Computed values

LaAu3(CN)6·3H2O in P6_3/mcm; r2SCAN+rVV10; n-type DOS effective mass: 0.58 m₀; CB effective density of states at 300 K: 1.1e+19 cm^-3; energy of the next conduction band above the lowest one: 0.00 eV; hole effective mass: 1.1 m₀; hole DOS effective mass: 2.6 m₀; effective density of states in the valence band at 300 K: 1.1e+20 cm^-3